Q: What does r²SCAN give for Ag2CuTi(100) surface (Pmmn, orthorhombic)?
A: The surface energy σ is 1.41 J/m2.